{"compound": "bare Mo(110) surface relative to amorphous SiO2 with 4.1 OH nm⁻²", "system": "initial uptake of MoCl5 after the inhibitor 1-hexyne (100 Pa; a layer with a one-molecule gap in each cell wherever it stays), precursor partial pressure 10 Pa", "method": "transition-state theory on optB88-vdW//r²SCAN+rVV10 (no better than guessing on published processes)", "remark": "r2SCAN+rVV10 missed its lab check on sticking probabilities; first steps on ideal surfaces, not a film's selectivity; one patch of a glass that a learned potential made; the limits are for a further step that takes 1 s or no time; the slab has a lower form; this approach missed its lab check on selectivity; uptake on Mo(110) is rough; uptake on SiO2 may be too low", "lower limit of log10 r_uptake(Mo(110)) − log10 r_uptake(SiO2) at 250 °C": -2.3, "lower limit of log10 r_uptake(Mo(110)) − log10 r_uptake(SiO2) at 400 °C": -5.4, "lower limit of log10 r_uptake(Mo(110)) − log10 r_uptake(SiO2) at 550 °C": -7.1, "upper limit of log10(R_Mo(110)/R_SiO2) for uptake at 250 °C": -0.4, "upper limit of log10(R_Mo(110)/R_SiO2) for uptake at 400 °C": -0.8, "upper limit of log10(R_Mo(110)/R_SiO2) for uptake at 550 °C": -0.9}